Computed values

Formula & Symmetry & System & Theory & Calculated electronic band gap [eV] & observed \\
\hline
TaWCN & #6 & - & HSE06 & 0.0 & - \\
Hf$_{4}$SbC$_{2}$As & #187 & - & rSCAN & 0.0 & - \\
RbYIn$_{2}$I$_{6}$ & #146 & - & HSE06 & 2.8 & - \\
Hf$_{2}$TiTe$_{6}$ & #148 & - & mBEEF & 0.0 & - \\
ordered Sc$_{0.5}$Ga$_{0.5}$N & #160 & - & LDA & 2.2 & - \\
Mg$_{2}$SnZn$_{2}$O$_{5}$ & #160 & - & LDA & 0.0 & - \\
beta-cristobalite SiO$_{2}$ & #122 & ε_[110] = +2%, uniaxial & r2SCAN+rVV10 & 6.5 & unstrained SiO2 (phase not stated): band gap 9.0 eV (indirect) \\
In$_{3}$Ga$_{2}$Al$_{2}$As$_{7}$ & #160 & constrained to the In$_{3}$Ga$_{2}$Al$_{2}$P$_{7}$ lattice & PBE0 & 2.0 & - \\
BaRhZn$_{2}$ & #160 & constrained to the BaRhCu$_{2}$ lattice & HSE12s+SOC & 0.0 & - \\
orthorhombic NiGe & Pnma & - & PBEsol+DMFT & 0.0 & - \\
ordered Sn$_{3.5}$Ge$_{3}$Si$_{0.5}$Pb & #6 & - & PBEsol & 0.0 & - \\
ordered Mg$_{0.4}$Zn$_{0.6}$O & #139 & - & HSE06 & 3.5 & Mg0.4Zn0.6O (alloy, wurtzite, P63mc): optical gap 4.35 eV (film, 298 K, approximate, excitonic absorption edge, barrier layers, optical transmittance) \\